HSE12s run on Pd₄Ni₂Si₅Ge₃ (#8) (remark: doubtful: it includes the strain energy of another functional's geometry) finished: energy of mixing from Pd2NiGe4 and Pd2NiSi4 in the R-3m structure = 7.713 meV/atom